{"formula": "β-Si3N4(0001) with 6.0 NH2 and 6.0 NH per nm²", "case": "Ni atom (in C5H5Ni; bonded to 2 C, and to 3 N of the surface) of the adsorbed product of the step N-H* + NiCp2 → N-Ni(C5H5)* + CpH, coverage 0.67 per nm²", "xc": "r²SCAN on r²SCAN+rVV10 geometries", "remark": "the product may have lower forms", "ground-state Bader charge of Ni [e]": 0.77}
{"formula": "pristine NiSi(010) in the Pnma setting with b as the smallest lattice parameter", "case": "surface Ni atom (bonded to 4 Si, and to C of the adsorbate; 0.3 Å above the adsorbate-free surface's top heavy atom; one of 2 alike) beside intact adsorbed dicobalt hexacarbonyl tert-butylacetylene, at a coverage of 0.44/nm²", "xc": "r²SCAN on r²SCAN+rVV10 geometries", "remark": "the thin slab distorts; the surface is metastable, as it has a lower form; partly dissociated, with a bond stretched by over 18%; a bond of the surface opens", "ground-state Bader charge of Ni [e]": -0.18, "q_Bader(Ni) with the core hole (hole charge included) [e]": 0.10, "full span of initial-state Ni 2p3/2 XPS shifts within the set of like atoms (highest − lowest) [eV]": 0.29}